Crystal & Symmetry & Functional & Result \\
\hline
AgCuSe (copper silver selenide) & No. 62 & r²SCAN & distance between the nearest copper and selenium atoms 2.37 Å; distance between the nearest silver and selenium atoms 2.63 Å \\
BaPtCuSb2 & P4/nmm & r²SCAN & abs(C$_{Q}$) for Cu 2.09 MHz; highest zero-field quadrupole resonance frequency of the Cu nuclei 1.04 MHz \\
Sc3OsO & Cmcm & r²SCAN & distance between the nearest scandium and oxygen atoms 2.17 Å; distance between the nearest scandium and osmium atoms 2.70 Å \\
ZrNi$_{4}$Zn$_{8}$ & No. 139 & r²SCAN & electric field gradient (EFG) V$_{zz}$ at zirconium nuclei 6.37 ×10²¹ V/m²; asymmetry parameter η of the Zr EFG tensor 0.00; abs(C$_{Q}$) for Zr 27.1 MHz; highest zero-field quadrupole resonance frequency of the Zr nuclei 8.14 MHz; electric field gradient (EFG) V$_{zz}$ at nickel nuclei -1.87 ×10²¹ V/m²; asymmetry parameter η of the Ni EFG tensor 0.63 \\